Ba4Pd3 (I-43d), neutral Ba vacancy, 28-atom cell / DFT-r2SCAN / avg. 1NN radial relaxation around the defect (+ outward, − inward): 0.373 angstrom / maximum atomic displacement in the host lattice: 0.601 angstrom
SrZnSb2 (P4/nmm), Y substituting for Sr, 1 in 8 / optB88-vdW (remark: doubtful) / near-Fermi-level density of states (DOS, window half-width ≈ 0.4 eV): 0.183 states/eV per atom
Zn4Ag3PdSr2 (P-4m2) / DFT-r2SCAN / near-Fermi-level density of states (DOS, window half-width ≈ 0.4 eV): 0.450 states/eV per atom
W7V2(10-10) surface (P-3m1), slab thickness = 15.2 Å / DFT-PBEsol / near-Fermi-level density of states (DOS, window half-width ≈ 0.2 eV): 0.584 states/eV per atom
CrWO4 (Cmmm) / WC (remark: not the ground state) / near-Fermi-level density of states (DOS, window half-width ≈ 0.4 eV): 0.247 states/eV per atom / spin polarisation near the Fermi level: 14.03 % / max. atomic spin moment ms: 2.757 Bohr magnetons
Zn7Ni5Zr (C2), neutral zinc-on-nickel antisite defect (11-fold site), 26 atoms per supercell / DFT-HSE06 / near-Fermi-level density of states (DOS, window half-width ≈ 0.4 eV): 0.393 states/eV per atom
Pb3Sn3S2Se4 (P-3m1), (10-10) surface, 7.3 Å film / DFT-HSE06 / CBM depth below vacuum: 4.06 eV
Y4N3(11-20) surface (R-3m), slab thickness = 3.5 Å / DFT-r2SCAN / work function φ: 2.86 eV
bcc elemental iron, silicon on a lattice site, 1/32 substitution / DFT-r2SCAN / substitutional energy: -1.10 eV
FeCuSr2O3S(100) surface (P4/nmm), slab thickness = 5.8 Å / DFT-HSE06 / max. atomic spin moment ms: 4.043 Bohr magnetons
Zn3Cd5S7Se (P3m1), iodine substituting for sulfur (site 5 of 7), 1/21 substitution / DFT-PBEsol / substitutional energy: 1.38 eV
GaAl5P3Sb3 (Pmm2), neutral Ga-on-P antisite (site 2 of 2), 24-atom cell, from the pure elements / MACE-MPA-0 (machine-learned potential) / E_f: 2.00 eV
ZrAuCu (P-6m2), Pd substituting for Au, 16.7% Pd / DFT-r2SCAN / near-Fermi-level density of states (DOS, window half-width ≈ 0.4 eV): 0.643 states/eV per atom
Ti2CoGa (P4/mmm), (110) surface, 9.8 Å film / DFT (LDA) (remark: doubtful: it includes the strain energy of another functional's geometry) / E_surf: 1.99 J/m²
TiNiCu2 (P21/m) / MS0 (remark: doubtful: it includes the strain energy of another functional's geometry) / heat of formation: -0.17 eV per atom
NbTi2Si2 (P4/mbm) / optB88-vdW / volume: 15.5 Å3/atom